Computed values

Compound; Space group; System; Functional; Result
NiAs-type SnCu; P63/mmc; +1% biaxial strain in the (0001) plane; DFT-LDA; "mean density of states in a window of roughly ±0.2 eV centred on EF 0.334 states/eV per atom; avg. Fermi velocity vF 11.66 10⁵ m/s"
Ta4Mo; R-3m; -; OFR2; volume 17.2 Å³ per atom
NiBi2; C2/m; +1.6% uniaxial strain along [001]; PET-OMat-S (machine-learned potential); volume 24.4 Å³ per atom
ordered Mg0.2Hg0.8Te; #119; -; MS-B86bl; calculated band gap 0.00 eV
ordered Mg0.25Zn1.75Si; #215; -; r2SCAN+D4; E_f 0.08 eV/atom
Ni2AuSn2; #156; under 3 GPa pressure; r2SCAN meta-GGA; lowest optical-branch frequency at the BZ center (negative for an imaginary mode) 67.61 1/cm
ordered Cs0.5K0.5CdAs; #99; -; HSE06 hybrid DFT; calculated band gap 0.79 eV
alpha-potassium acid fluoride; -; -; DFT (PBEsol); "elastic constant C33 48.62 GPa; elastic constant C44 11.19 GPa; ν_VRH 0.280; longitudinal acoustic velocity (polycrystalline average) 4.489 km s⁻¹; polycrystalline shear wave velocity 2.480 km s⁻¹; θD from the mean sound velocity 347.5 K"